Task: estimate the PBEsol against the same structure relaxed again result for BaSO4 [P6222] (compare: structure).
Answer: PBEsol energy relative to the lower-energy structure in its trial report 39 meV per atom

Q: What does PBEsol against the same structure relaxed again give for CsCl-type barium selenide (compare: structure)?
A: The PBEsol energy relative to the lower-energy structure in its trial report is 145 meV per atom.